Calculations on free-standing 1T-HfS2 monolayer with Si at the S site with r²SCAN+rVV10 (remark: such values missed their lab check) yield an acceptor ionization energy (-/0) of 1.30 eV, a (-/0) acceptor level below the conduction band of 0.33 eV, a (0/-1) charge transition level relative to the vacuum level of -5.41 eV, a (2-/-) double acceptor level above the valence band of 1.73 eV, a (2-/-) double acceptor level below the conduction band of -0.11 eV and a (-1/-2) charge transition level relative to the vacuum level of -4.98 eV. Calculations on the vacancy (VC) in diamond (carbon) (μ_tot(q = 0) = 2 μB, μ_tot(q = -1) = 3 μB, q = 0 in a metastable atomic configuration) with DD-r²SCAN yield an acceptor ionization energy (-/0) of 2.26 eV and a (-/0) acceptor level below the conduction band of 3.33 eV. Calculations on B on O's site in cubic Y2O3 (space group Ia-3) with G0W0 from r²SCAN + r²SCAN relaxation energies (remark: the host's gap may be too narrow; the carriers probably lie mostly on the host's atoms; not converged with the cell's size; not checked against measurements) yield a (2+/3+) triple donor level above the valence band of 3.84 eV. With r²SCAN, we obtain for N_O in amorphous In-Ga-Zn-O (In:Ga:Zn = 2:2:1) (site: O, original bonds: O–Ga 1.83 Å, O–Ga 1.87 Å, O–In 2.19 Å) (remark: a learned potential made the glass; not checked against measurements, and a related check on crystals missed; one site in one model) a (-/+) transition level above the valence band of 0.91 eV.